Relaxed structures from a DFT study of these cases:
- TiBr4 adsorbed on a full inhibitor layer of aniline (bound by aniline → C6H6N* + ½ H2; 4.5 per nm²) on bare TiN(100)
- the reaction [C6H6N]* + TiBr4 → Br* + [C6H6N]TiBr3 at a full inhibitor layer of aniline (bound by aniline → C6H6N* + ½ H2; 4.5 per nm²) on bare TiN(100)
- TiBr4 adsorbed on a full inhibitor layer of aniline (bound by aniline → C6H6N* + ½ H2; 4.5 per nm²), less one molecule per cell, on bare TiN(100)
- the reaction TiBr4 → TiBr3* + Br* at a full inhibitor layer of aniline (bound by aniline → C6H6N* + ½ H2; 4.5 per nm²), less one molecule per cell, on bare TiN(100)
- the reaction [C6H5N]H* + TiBr4 → [C6H5N]TiBr3* + HBr at a full inhibitor layer of aniline (bound by aniline → C6H6N* + ½ H2; 4.5 per nm²), less one molecule per cell, on bare TiN(100)

They can include metastable forms and reference structures, such as a clean host or a free molecule. Learned potentials proposed many of the starting structures, and made any amorphous part.

A slab (Br4C48H48N88Ti81), relaxed in r2SCAN+rVV10 with the first 80 atoms held:
269
Lattice="13.3585 0 0 0 13.3585 0 0 0 32.5" pbc="T T F"
N 0 0 6
N 6.679 0 6
Ti 4.676 0.668 6
Ti 11.355 0.668 6
N 2.672 1.336 6
N 9.351 1.336 6
Ti 0.668 2.004 6
Ti 7.347 2.004 6
N 5.343 2.672 6
N 12.023 2.672 6
Ti 3.34 3.34 6
Ti 10.019 3.34 6
N 1.336 4.008 6
N 8.015 4.008 6
Ti 6.011 4.676 6
Ti 12.691 4.676 6
N 4.008 5.343 6
N 10.687 5.343 6
Ti 2.004 6.011 6
Ti 8.683 6.011 6
N 0 6.679 6
N 6.679 6.679 6
Ti 4.676 7.347 6
Ti 11.355 7.347 6
N 2.672 8.015 6
N 9.351 8.015 6
Ti 0.668 8.683 6
Ti 7.347 8.683 6
N 5.343 9.351 6
N 12.023 9.351 6
Ti 3.34 10.019 6
Ti 10.019 10.019 6
N 1.336 10.687 6
N 8.015 10.687 6
Ti 6.011 11.355 6
Ti 12.691 11.355 6
N 4.008 12.023 6
N 10.687 12.023 6
Ti 2.004 12.691 6
Ti 8.683 12.691 6
Ti 0 0 8.112
Ti 6.679 0 8.112
N 4.676 0.668 8.112
N 11.355 0.668 8.112
Ti 2.672 1.336 8.112
Ti 9.351 1.336 8.112
N 0.668 2.004 8.112
N 7.347 2.004 8.112
Ti 5.343 2.672 8.112
Ti 12.023 2.672 8.112
N 3.34 3.34 8.112
N 10.019 3.34 8.112
Ti 1.336 4.008 8.112
Ti 8.015 4.008 8.112
N 6.011 4.676 8.112
N 12.691 4.676 8.112
Ti 4.008 5.343 8.112
Ti 10.687 5.343 8.112
N 2.004 6.011 8.112
N 8.683 6.011 8.112
Ti 0 6.679 8.112
Ti 6.679 6.679 8.112
N 4.676 7.347 8.112
N 11.355 7.347 8.112
Ti 2.672 8.015 8.112
Ti 9.351 8.015 8.112
N 0.668 8.683 8.112
N 7.347 8.683 8.112
Ti 5.343 9.351 8.112
Ti 12.023 9.351 8.112
N 3.34 10.019 8.112
N 10.019 10.019 8.112
Ti 1.336 10.687 8.112
Ti 8.015 10.687 8.112
N 6.011 11.355 8.112
N 12.691 11.355 8.112
Ti 4.008 12.023 8.112
Ti 10.687 12.023 8.112
N 2.004 12.691 8.112
N 8.683 12.691 8.112
Ti 4.704 0.651 10.219
Ti 11.386 0.67 10.222
N 2.672 1.332 10.244
N 9.356 1.328 10.235
Ti 0.637 1.982 10.227
Ti 7.342 2.018 10.236
N 5.341 2.678 10.239
Ti 10.019 3.344 10.22
Ti 3.341 3.353 10.224
N 1.332 4.002 10.244
Ti 6.049 4.687 10.235
Ti 12.702 4.683 10.233
N 4.004 5.344 10.244
N 10.678 5.347 10.246
Ti 1.963 6.029 10.223
Ti 8.635 5.998 10.237
Ti 4.71 7.322 10.226
Ti 11.383 7.332 10.221
N 2.683 8.013 10.237
Ti 0.67 8.686 10.22
Ti 7.35 8.681 10.242
N 5.339 9.355 10.248
N 12.016 9.358 10.243
Ti 3.313 10.031 10.219
Ti 9.984 10.026 10.226
Ti 6.059 11.366 10.227
Ti 12.738 11.365 10.228
N 4.011 12.022 10.249
N 10.688 12.024 10.25
Ti 1.967 12.679 10.216
Ti 8.64 12.679 10.218
N 6.679 0.01 10.257
N 12.02 2.678 10.261
N 8.022 4.001 10.262
N 6.679 6.685 10.27
N 13.355 6.685 10.257
N 9.356 8.004 10.25
N 1.342 10.681 10.252
N 8.017 10.678 10.256
N 13.357 13.356 10.255
Ti 9.352 1.341 12.216
Ti 2.669 1.353 12.224
Ti 5.326 2.673 12.24
Ti 1.332 4.031 12.246
Ti 3.987 5.328 12.249
Ti 10.695 5.345 12.236
Ti 2.669 8.005 12.223
Ti 9.347 8.02 12.243
Ti 5.347 9.348 12.231
Ti 12.03 9.344 12.226
Ti 4.006 12.032 12.24
Ti 10.678 12.02 12.233
N 4.645 0.67 12.333
N 11.333 0.654 12.323
N 0.687 1.996 12.324
N 7.358 2.016 12.329
N 3.319 3.332 12.308
N 10.034 3.33 12.291
N 6.003 4.661 12.327
N 12.696 4.713 12.328
N 8.693 6.008 12.349
N 11.326 7.347 12.324
N 4.65 7.361 12.337
N 0.681 8.691 12.302
N 3.368 10.008 12.33
N 10.04 10.006 12.346
N 12.689 11.347 12.33
N 6.002 11.36 12.339
N 2.027 12.689 12.313
N 8.698 12.702 12.309
Ti 12.031 2.655 12.408
N 2.003 6.014 12.354
N 7.341 8.675 12.37
Ti 6.656 0.001 12.493
Ti 8.058 3.985 12.546
Ti 1.388 10.662 12.536
Ti 8.046 10.685 12.542
Ti 13.352 13.316 12.516
Ti 6.643 6.684 12.561
Ti 13.329 6.7 12.564
H 9.472 1.547 14.392
N 6.654 0.211 14.46
N 8.246 3.965 14.536
N 6.428 6.432 14.509
N 13.26 7.132 14.488
N 1.474 10.69 14.482
N 8.13 10.866 14.477
N 13.341 13.348 14.483
H 6.416 5.419 14.594
H 9.014 8.345 14.634
H 2.948 8.43 14.591
H 11.922 11.086 14.589
H 0.402 0.882 14.741
H 7.282 0.969 14.72
H 5.375 3.42 14.683
H 4.12 5.592 14.727
H 0.558 7.885 14.683
H 5.042 11.44 14.662
H 1.084 11.597 14.745
H 7.797 11.806 14.701
H 11.424 5.22 14.815
Br 12.147 2.793 14.869
H 8.142 4.909 14.905
C 4.345 3.459 15.044
C 3.649 4.669 15.077
H 6.167 9.033 15.156
C 9.132 1.841 15.381
H 4.217 1.353 15.455
C 3.728 2.313 15.531
C 2.54 8.772 15.544
C 12.005 11.607 15.538
C 8.555 3.106 15.576
C 12.581 6.83 15.646
C 8.967 8.878 15.584
C 1.807 9.972 15.602
C 8.501 10.201 15.615
C 5.093 12.063 15.552
C 12.71 12.824 15.591
C 5.955 13.171 15.573
C 2.401 4.754 15.683
H 1.874 5.7 15.731
C 11.653 5.784 15.71
C 6.138 6.96 15.75
C 6.039 8.338 15.983
H 9.929 0.043 16.224
C 2.51 2.398 16.187
C 1.871 3.634 16.345
C 9.452 0.994 16.432
H 2.081 1.51 16.635
H 3.461 7.171 16.631
H 11.053 10.04 16.63
H 5.959 5.023 16.676
H 9.593 7.169 16.691
C 2.862 8.07 16.697
C 9.261 8.195 16.748
H 3.771 10.823 16.665
C 11.531 11.008 16.694
C 4.389 11.704 16.691
C 12.828 0.091 16.849
C 6.083 0.525 16.784
H 6.728 1.393 16.81
C 5.953 6.093 16.848
C 12.846 7.536 16.835
H 0.145 8.391 16.798
H 13.32 1.055 16.909
C 8.332 3.481 16.919
H 0.097 4.457 16.906
C 11.131 5.37 16.928
C 1.447 10.443 16.884
C 8.37 10.817 16.875
H 8.001 11.837 16.925
H 10.487 4.501 16.956
H 0.929 11.389 16.967
H 7.936 4.47 17.123
N 0.782 3.755 17.207
C 5.853 8.816 17.269
H 5.812 9.882 17.432
C 9.209 1.385 17.741
C 5.364 0.163 17.908
C 2.475 8.538 17.946
C 11.692 11.621 17.931
C 4.503 12.428 17.871
C 8.655 2.642 17.972
C 12.291 7.149 18.039
C 9.118 8.813 17.986
C 1.776 9.74 18.028
C 8.666 10.129 18.037
C 12.328 12.856 17.995
C 11.452 6.038 18.106
C 5.762 6.581 18.129
C 5.73 7.952 18.351
H 9.469 0.729 18.562
H 3.938 12.132 18.746
H 5.471 0.747 18.816
H 2.733 7.98 18.836
H 11.322 11.139 18.828
H 12.449 0.002 18.947
H 12.534 7.707 18.936
H 9.339 8.265 18.893
H 8.481 2.981 18.987
H 5.632 5.886 18.952
H 1.481 10.138 18.993
H 8.536 10.624 18.993
Ti 0.732 3.395 19.051
H 11.04 5.709 19.051
H 5.594 8.348 19.35
Br 2.101 1.562 19.593
Br 11.91 2.892 19.767
Br 1.575 5.316 20.124

A slab (BrC42H42N87Ti80), relaxed in r2SCAN+rVV10 with the first 80 atoms held:
252
Lattice="13.3585 0 0 0 13.3585 0 0 0 32.5" pbc="T T F"
N 0 0 6
N 6.679 0 6
Ti 4.676 0.668 6
Ti 11.355 0.668 6
N 2.672 1.336 6
N 9.351 1.336 6
Ti 0.668 2.004 6
Ti 7.347 2.004 6
N 5.343 2.672 6
N 12.023 2.672 6
Ti 3.34 3.34 6
Ti 10.019 3.34 6
N 1.336 4.008 6
N 8.015 4.008 6
Ti 6.011 4.676 6
Ti 12.691 4.676 6
N 4.008 5.343 6
N 10.687 5.343 6
Ti 2.004 6.011 6
Ti 8.683 6.011 6
N 0 6.679 6
N 6.679 6.679 6
Ti 4.676 7.347 6
Ti 11.355 7.347 6
N 2.672 8.015 6
N 9.351 8.015 6
Ti 0.668 8.683 6
Ti 7.347 8.683 6
N 5.343 9.351 6
N 12.023 9.351 6
Ti 3.34 10.019 6
Ti 10.019 10.019 6
N 1.336 10.687 6
N 8.015 10.687 6
Ti 6.011 11.355 6
Ti 12.691 11.355 6
N 4.008 12.023 6
N 10.687 12.023 6
Ti 2.004 12.691 6
Ti 8.683 12.691 6
Ti 0 0 8.112
Ti 6.679 0 8.112
N 4.676 0.668 8.112
N 11.355 0.668 8.112
Ti 2.672 1.336 8.112
Ti 9.351 1.336 8.112
N 0.668 2.004 8.112
N 7.347 2.004 8.112
Ti 5.343 2.672 8.112
Ti 12.023 2.672 8.112
N 3.34 3.34 8.112
N 10.019 3.34 8.112
Ti 1.336 4.008 8.112
Ti 8.015 4.008 8.112
N 6.011 4.676 8.112
N 12.691 4.676 8.112
Ti 4.008 5.343 8.112
Ti 10.687 5.343 8.112
N 2.004 6.011 8.112
N 8.683 6.011 8.112
Ti 0 6.679 8.112
Ti 6.679 6.679 8.112
N 4.676 7.347 8.112
N 11.355 7.347 8.112
Ti 2.672 8.015 8.112
Ti 9.351 8.015 8.112
N 0.668 8.683 8.112
N 7.347 8.683 8.112
Ti 5.343 9.351 8.112
Ti 12.023 9.351 8.112
N 3.34 10.019 8.112
N 10.019 10.019 8.112
Ti 1.336 10.687 8.112
Ti 8.015 10.687 8.112
N 6.011 11.355 8.112
N 12.691 11.355 8.112
Ti 4.008 12.023 8.112
Ti 10.687 12.023 8.112
N 2.004 12.691 8.112
N 8.683 12.691 8.112
N 6.682 0.008 10.25
Ti 4.701 0.657 10.22
Ti 11.381 0.671 10.233
N 2.674 1.332 10.25
N 9.357 1.33 10.246
Ti 0.648 1.975 10.229
Ti 7.347 2.022 10.242
N 5.343 2.675 10.246
Ti 3.34 3.338 10.24
Ti 10.019 3.34 10.227
N 1.335 4.001 10.246
Ti 6.048 4.677 10.233
Ti 12.7 4.685 10.222
N 4.004 5.342 10.247
N 10.677 5.347 10.24
Ti 1.96 6.03 10.221
Ti 8.635 5.999 10.23
N 13.355 6.686 10.249
Ti 4.708 7.333 10.215
Ti 11.384 7.335 10.215
N 2.679 8.014 10.229
N 9.354 8.007 10.249
Ti 0.667 8.684 10.222
Ti 7.345 8.682 10.238
N 5.335 9.356 10.243
N 12.013 9.361 10.243
Ti 3.31 10.033 10.224
Ti 9.981 10.03 10.226
Ti 6.055 11.352 10.224
Ti 12.735 11.365 10.23
N 10.689 12.025 10.248
Ti 1.973 12.688 10.226
Ti 8.649 12.685 10.225
N 12.024 2.677 10.265
N 8.024 4.002 10.263
N 6.677 6.682 10.262
N 1.34 10.683 10.254
N 8.016 10.68 10.254
N 4.011 12.022 10.251
N 13.356 13.353 10.257
Ti 3.998 5.338 12.227
Ti 10.694 5.349 12.231
Ti 2.658 8.001 12.219
Ti 9.341 8.017 12.239
Ti 5.338 9.346 12.236
Ti 12.027 9.347 12.226
Ti 10.666 12.025 12.235
N 4.665 0.673 12.272
N 11.338 0.667 12.335
Ti 2.66 1.359 12.275
Ti 9.357 1.358 12.253
N 0.689 1.982 12.302
N 7.362 2.016 12.326
Ti 5.33 2.658 12.28
N 10.052 3.342 12.306
Ti 1.328 4.033 12.253
N 6.001 4.661 12.332
N 12.69 4.719 12.288
N 8.689 6.014 12.343
N 4.644 7.359 12.31
N 11.321 7.351 12.312
N 0.67 8.682 12.304
N 3.363 10.007 12.326
N 12.687 11.341 12.336
N 6 11.351 12.333
Ti 4.012 12.044 12.254
N 2.021 12.679 12.314
N 8.692 12.705 12.327
Ti 12.06 2.666 12.383
N 3.328 3.351 12.355
N 2.003 6.015 12.368
N 7.341 8.669 12.355
N 10.032 10.008 12.356
Ti 6.701 13.328 12.414
Ti 8.053 4.003 12.524
Ti 6.638 6.672 12.525
Ti 1.391 10.658 12.535
Ti 13.343 13.299 12.526
Ti 13.311 6.692 12.573
Ti 8.035 10.671 12.56
H 9.975 1.918 14.295
H 2.775 8.205 14.422
N 6.689 0.103 14.494
N 8.225 3.957 14.51
N 6.343 6.47 14.477
N 13.131 6.979 14.493
N 1.499 10.603 14.49
N 8.043 10.868 14.476
N 13.272 13.309 14.478
H 11.058 5.239 14.639
H 6.021 9.128 14.58
H 7.429 0.768 14.715
H 0.212 0.904 14.705
H 6.314 5.482 14.711
H 11.888 11.022 14.66
H 7.584 11.776 14.663
H 0.515 7.617 14.783
H 8.926 8.363 14.785
H 1.046 11.452 14.821
C 5.48 0.602 14.888
Br 12.64 3.024 14.892
C 5.254 2.002 15.014
H 6.108 2.672 15.008
H 8.015 4.846 14.958
C 4.374 13.099 15.048
H 4.545 12.023 15.069
C 3.095 0.258 15.188
C 2.865 1.638 15.187
C 9.339 1.888 15.179
C 3.969 2.498 15.164
H 1.868 2.039 15.333
H 3.813 3.569 15.25
H 2.257 12.944 15.297
C 2.436 8.542 15.4
C 8.511 2.992 15.455
C 5.813 8.605 15.513
C 11.307 5.756 15.562
C 12.344 6.699 15.588
C 5.994 7.217 15.579
C 1.855 9.814 15.553
C 8.426 10.279 15.648
C 12.049 11.528 15.607
C 12.752 12.747 15.623
C 8.873 8.952 15.701
H 10.252 0.084 15.892
C 9.592 0.91 16.133
H 3.085 6.72 16.304
C 2.656 7.7 16.476
C 5.537 9.346 16.649
H 5.428 10.422 16.571
H 9.99 4.516 16.696
C 10.715 5.317 16.736
H 11.095 9.993 16.744
C 7.977 3.073 16.758
C 5.848 6.603 16.84
C 12.616 7.319 16.825
C 11.609 10.944 16.784
H 7.933 12.001 16.828
C 12.955 0.01 16.873
H 0.116 0.961 16.906
H 5.956 5.525 16.91
H 9.426 7.303 16.926
H 13.343 8.118 16.856
C 9.127 8.34 16.913
C 1.616 10.238 16.879
C 8.291 10.978 16.863
H 7.357 3.926 17.011
H 1.194 11.223 17.045
C 9.036 1.002 17.401
C 8.237 2.101 17.707
C 2.364 8.12 17.766
C 5.446 8.732 17.89
C 11.083 5.853 17.964
C 12.011 6.892 17.991
C 5.603 7.352 17.975
C 1.87 9.407 17.956
C 11.823 11.567 18.009
C 12.49 12.788 18.041
H 9.249 0.242 18.142
C 8.985 9.039 18.108
C 8.57 10.367 18.071
H 2.536 7.461 18.607
H 7.809 2.202 18.698
H 5.251 9.321 18.777
H 10.631 5.485 18.877
H 5.524 6.854 18.936
H 12.274 7.37 18.928
H 11.468 11.103 18.921
H 1.656 9.766 18.957
H 8.446 10.925 18.993
H 12.656 13.295 18.985
H 9.185 8.544 19.051

A slab (Br4C42H42N87Ti81), relaxed in r2SCAN+rVV10 with the first 80 atoms held:
256
Lattice="13.3585 0 0 0 13.3585 0 0 0 30" pbc="T T F"
N 0 0 6
N 6.679 0 6
Ti 4.676 0.668 6
Ti 11.355 0.668 6
N 2.672 1.336 6
N 9.351 1.336 6
Ti 0.668 2.004 6
Ti 7.347 2.004 6
N 5.343 2.672 6
N 12.023 2.672 6
Ti 3.34 3.34 6
Ti 10.019 3.34 6
N 1.336 4.008 6
N 8.015 4.008 6
Ti 6.011 4.676 6
Ti 12.691 4.676 6
N 4.008 5.343 6
N 10.687 5.343 6
Ti 2.004 6.011 6
Ti 8.683 6.011 6
N 0 6.679 6
N 6.679 6.679 6
Ti 4.676 7.347 6
Ti 11.355 7.347 6
N 2.672 8.015 6
N 9.351 8.015 6
Ti 0.668 8.683 6
Ti 7.347 8.683 6
N 5.343 9.351 6
N 12.023 9.351 6
Ti 3.34 10.019 6
Ti 10.019 10.019 6
N 1.336 10.687 6
N 8.015 10.687 6
Ti 6.011 11.355 6
Ti 12.691 11.355 6
N 4.008 12.023 6
N 10.687 12.023 6
Ti 2.004 12.691 6
Ti 8.683 12.691 6
Ti 0 0 8.112
Ti 6.679 0 8.112
N 4.676 0.668 8.112
N 11.355 0.668 8.112
Ti 2.672 1.336 8.112
Ti 9.351 1.336 8.112
N 0.668 2.004 8.112
N 7.347 2.004 8.112
Ti 5.343 2.672 8.112
Ti 12.023 2.672 8.112
N 3.34 3.34 8.112
N 10.019 3.34 8.112
Ti 1.336 4.008 8.112
Ti 8.015 4.008 8.112
N 6.011 4.676 8.112
N 12.691 4.676 8.112
Ti 4.008 5.343 8.112
Ti 10.687 5.343 8.112
N 2.004 6.011 8.112
N 8.683 6.011 8.112
Ti 0 6.679 8.112
Ti 6.679 6.679 8.112
N 4.676 7.347 8.112
N 11.355 7.347 8.112
Ti 2.672 8.015 8.112
Ti 9.351 8.015 8.112
N 0.668 8.683 8.112
N 7.347 8.683 8.112
Ti 5.343 9.351 8.112
Ti 12.023 9.351 8.112
N 3.34 10.019 8.112
N 10.019 10.019 8.112
Ti 1.336 10.687 8.112
Ti 8.015 10.687 8.112
N 6.011 11.355 8.112
N 12.691 11.355 8.112
Ti 4.008 12.023 8.112
Ti 10.687 12.023 8.112
N 2.004 12.691 8.112
N 8.683 12.691 8.112
N 13.354 0.007 10.242
Ti 4.684 0.656 10.229
Ti 11.341 0.666 10.235
N 2.677 1.331 10.249
N 9.351 1.332 10.241
Ti 0.688 2.026 10.212
Ti 7.36 1.988 10.236
N 5.342 2.678 10.242
N 12.018 2.679 10.24
Ti 3.314 3.345 10.228
Ti 9.987 3.357 10.225
Ti 6.056 4.692 10.229
Ti 12.725 4.69 10.221
N 4.01 5.344 10.247
N 10.688 5.344 10.246
Ti 1.967 6.013 10.227
Ti 8.648 6.007 10.224
Ti 4.701 7.336 10.229
Ti 11.385 7.332 10.223
N 2.681 8.009 10.248
N 9.359 8.011 10.24
Ti 0.677 8.675 10.224
Ti 7.348 8.677 10.236
N 5.338 9.359 10.242
N 12.016 9.353 10.237
Ti 3.307 10.031 10.235
Ti 9.981 10.039 10.22
Ti 12.73 11.339 10.215
Ti 6.055 11.366 10.235
N 10.687 12.023 10.244
Ti 1.994 12.685 10.227
Ti 8.644 12.687 10.222
N 6.671 0.004 10.26
N 1.339 4.013 10.255
N 8.016 4 10.259
N 0.001 6.684 10.255
N 6.68 6.686 10.262
N 1.338 10.683 10.253
N 8.015 10.682 10.254
N 4.014 12.019 10.25
Ti 5.35 2.659 12.221
Ti 12.04 2.66 12.22
Ti 4.012 5.352 12.237
Ti 9.35 8.025 12.22
Ti 5.36 9.343 12.225
Ti 12.036 9.357 12.222
Ti 10.69 12.031 12.229
Ti 13.351 13.35 12.234
N 4.642 0.671 12.328
Ti 9.347 1.33 12.273
Ti 2.646 1.351 12.291
N 0.655 1.995 12.283
N 7.339 1.985 12.311
N 3.362 3.346 12.341
N 10.039 3.346 12.311
N 6.016 4.677 12.344
N 12.673 4.676 12.318
Ti 10.695 5.339 12.257
N 8.705 6.016 12.331
N 4.662 7.352 12.344
N 11.345 7.366 12.325
Ti 2.661 8.022 12.257
N 0.668 8.671 12.3
N 7.358 8.682 12.338
N 3.351 10.025 12.35
N 10.035 10.02 12.337
N 6.011 11.355 12.337
N 12.674 11.366 12.347
Ti 3.987 12.029 12.252
N 1.998 12.692 12.338
N 8.691 12.699 12.323
N 11.362 0.669 12.383
N 2.017 6.019 12.352
Ti 1.37 4.029 12.486
Ti 8.036 3.998 12.501
Ti 6.668 6.667 12.531
Ti 13.326 6.689 12.524
Ti 1.34 10.683 12.502
Ti 6.65 13.345 12.527
Ti 8.058 10.685 12.558
H 10.063 2.05 14.154
H 10.594 6.326 14.308
H 3.198 8.83 14.371
N 6.466 0.111 14.5
N 1.242 3.817 14.458
N 8.019 3.774 14.474
H 4.901 4.792 14.47
N 13.263 6.636 14.497
N 6.693 6.797 14.518
N 1.134 10.526 14.464
N 8.099 10.772 14.506
H 3.151 1.976 14.593
H 10.044 8.917 14.645
H 5.352 11.041 14.666
H 6.946 0.947 14.83
H 0.544 4.457 14.826
H 7.331 7.523 14.838
H 0.436 11.168 14.826
H 7.566 11.608 14.76
C 2.17 1.637 14.933
H 7.391 4.424 14.94
H 0.798 6.878 14.923
C 9.381 1.818 14.97
C 1.127 2.586 15.045
C 11.051 5.863 15.181
C 2.532 8.69 15.222
C 8.421 2.793 15.334
C 2.024 0.353 15.45
C 12.422 6.079 15.43
C 1.47 9.601 15.411
H 2.838 13.003 15.369
H 10.419 0.018 15.48
C 5.132 5.173 15.46
C 5.066 11.717 15.465
C 5.591 13.025 15.475
C 6.086 6.205 15.599
C 9.603 9.191 15.602
C 8.59 10.169 15.642
C 13.303 2.192 15.703
C 9.687 0.749 15.807
H 12.499 2.914 15.827
H 9.159 5.266 15.954
H 3.734 7.13 16.057
C 0.85 13.34 16.093
C 13.179 0.914 16.225
C 10.217 5.336 16.16
C 2.895 7.792 16.221
H 3.77 3.824 16.41
H 3.987 10.212 16.538
C 4.327 11.238 16.544
C 5.242 0.493 16.563
H 5.59 1.519 16.569
C 7.891 2.699 16.64
C 4.515 4.598 16.564
C 0.776 9.533 16.64
H 0.774 12.365 16.556
C 12.91 5.688 16.697
H 10.923 7.926 16.716
H 12.275 0.65 16.762
C 10.118 8.647 16.773
H 13.29 10.196 16.802
H 0.604 5.83 16.912
C 6.407 6.608 16.915
C 8.096 10.542 16.911
H 7.193 3.461 16.975
H 7.308 11.285 16.964
C 9.093 0.634 17.054
H 7.141 7.397 17.057
C 10.718 4.953 17.395
C 2.219 7.766 17.433
C 8.225 1.645 17.473
C 4.492 0.011 17.621
C 1.153 8.644 17.629
C 4.046 12.05 17.633
C 12.075 5.135 17.652
H 9.323 13.157 17.702
C 4.84 5.016 17.85
C 5.793 6.024 18.009
C 9.62 9.029 18.013
H 10.061 4.533 18.146
C 8.599 9.975 18.069
H 2.519 7.072 18.208
H 4.247 0.674 18.444
H 7.784 1.596 18.462
H 3.479 11.665 18.47
H 12.492 4.84 18.607
H 0.601 8.628 18.562
H 4.358 4.569 18.71
Br 1.836 2.787 18.767
H 10.025 8.597 18.92
H 6.058 6.363 19.004
H 8.193 10.283 19.027
Br 11.547 1.938 19.571
Br 0.824 12.534 19.732
Ti 0.423 1.458 20.092
Br 0.823 1.954 22.337
